low quartz (silicon dioxide), carbon–potassium complex (C_O–K_i), charge 0, spin 1/2, about C1 symmetry, nucleus: K with 8 O at 2.48 to 3.01 Å, part of the defect, 4.96 Å from the atom with the most spin by PBEsol on HSE06 geometries (remark: the isotropic part lacks core polarization) => A_iso(³⁹K) -0.04 MHz, b for ³⁹K (A∥ = a + 2b) 0.03 MHz